Simulation summary

1. sodium barium tantalum oxide NaBa₃Ta₂O₉ (P-3m1), neutral vacancy on the tantalum sublattice, 45-atom supercell, elemental reference states: HSE (remark: doubtful: it includes the strain energy of another functional's geometry) formation energy 15.35 eV
2. Cs₄Au₂AsBi (Amm2), neutral vacancy on the arsenic sublattice, 32-atom supercell, elemental reference states: r²SCAN+D3(BJ) formation energy 2.73 eV
3. Sc-Fe-Pt compound Sc₂FePt (Fm-3m), neutral vacancy on the iron sublattice, 32-atom supercell, elemental reference states: HSE (remark: doubtful: it includes the strain energy of another functional's geometry) formation energy -2.23 eV
4. Ga-Sn-Bi compound Ga₂Sn₂Bi (I4/mmm), neutral native gallium interstitial, 25-atom supercell, elemental reference states: r²SCAN formation energy 0.02 eV
5. Ba-Rh-Ni compound Ba₂RhNi (R3m), neutral vacancy on the barium sublattice (site 1 of 2), 28-atom supercell, elemental reference states: r²SCAN formation energy 2.57 eV
6. ruthenium rhodium aluminum silicide RuRhAlSi (F-43m), neutral ruthenium-on-aluminum antisite, 32-atom supercell, elemental reference states: PET-OMat-S (machine-learned potential) formation energy 3.22 eV
7. Sc-Zr compound ScZr₇ (Immm), neutral oxygen interstitial defect, Zr-rich case, periodic cell with 24 atoms: GGA-PBEsol formation energy -5.82 eV
8. ordered Ba₀.₇₅Sr₀.₂₅Mg (P4/mmm), neutral vacancy on the magnesium sublattice (8-fold site), 32-atom supercell, elemental reference states: GGA-PBEsol formation energy 0.61 eV
9. BaRuIrGe2 (I-4m2), neutral Ru vacancy, 25-atom cell, from the pure elements: r²SCAN formation energy 0.90 eV
10. hafnium zirconium platinum antimonide HfZr₂Pt₄Sb₄ (I-42m), neutral vacancy on the antimony sublattice (4-fold site), 33-atom supercell, elemental reference states: vdW-DF2 (remark: doubtful: it includes the strain energy of another functional's geometry) formation energy 2.15 eV
11. ordered Ga₀.₂₅Al₀.₇₅As₀.₇₅Sb₀.₂₅ (P3m1), neutral vacancy on the arsenic sublattice (next to 3 Al and 1 Ga), 32-atom supercell, elemental reference states: LDA (remark: doubtful: it includes the strain energy of another functional's geometry) formation energy 3.74 eV
12. YNb2Pd9 (I4/mmm), neutral Pd vacancy (site 4 of 4), 24-atom cell, from the pure elements: HSE (remark: doubtful: it includes the strain energy of another functional's geometry) formation energy 2.28 eV
13. Y6ScAlN8 (R-3m), neutral N vacancy (site 1 of 4), 48-atom cell, from the pure elements: GGA-PBEsol formation energy 3.20 eV
14. ordered Cd₀.₆₂₅Hg₀.₃₇₅Te (P-4), neutral vacancy on the cadmium sublattice (site 2 of 4), 32-atom supercell, elemental reference states: MS0 (remark: doubtful: it includes the strain energy of another functional's geometry) formation energy 2.59 eV
15. CaSe₂O₅ (C2/c), neutral vacancy on the oxygen sublattice (site 3 of 3), 32-atom supercell, elemental reference states: GGA-PBEsol formation energy 2.39 eV
16. Sc-Ni-Al compound Sc₃NiAl₅ (P31m), neutral argon interstitial defect, 27-atom supercell, elemental reference states: HSE (remark: doubtful: it includes the strain energy of another functional's geometry) formation energy 6.80 eV
17. Cr-Al compound CrAl (Pnma), neutral vacancy on the chromium sublattice (next to 8 Al and 6 Cr), Al-rich case, periodic cell with 32 atoms: BLYP (remark: doubtful: it includes the strain energy of another functional's geometry) formation energy 0.19 eV
18. tin germanide SnGe₆ (P-1), neutral germanium-on-tin antisite, Ge-rich case, periodic cell with 28 atoms: LDA formation energy 0.09 eV
19. CdIn₂SeTe₃ (P1), neutral indium-on-selenium antisite, 35-atom supercell, elemental reference states: r²SCAN+SOC (remark: doubtful: it includes the strain energy of another functional's geometry) formation energy 2.49 eV
20. ordered ZrSn₀.₅Si₀.₅Te (P-4m2), neutral vacancy on the zirconium sublattice, 24-atom supercell, elemental reference states: r²SCAN formation energy 3.15 eV
21. scandium titanium indium carbide ScTi₂InC (P4/mmm), neutral vacancy on the indium sublattice, 30-atom supercell, elemental reference states: SevenNet-l3i5 (machine-learned potential) formation energy 2.19 eV
22. titanium palladium sulfide Ti₄PdS₈ (F-43m), neutral vacancy on the palladium sublattice, 52-atom supercell, elemental reference states: r²SCAN formation energy 0.12 eV
23. Y-Pd-Zn compound YPd₂Zn₄ (P4₂/mnm), neutral vacancy on the zinc sublattice, 28-atom supercell, elemental reference states: HSE (remark: doubtful: it includes the strain energy of another functional's geometry) formation energy 1.25 eV
24. SrLaRu2Si2 (P4mm), neutral Si vacancy (site 2 of 2), 24-atom cell, from the pure elements: r²SCAN formation energy 3.75 eV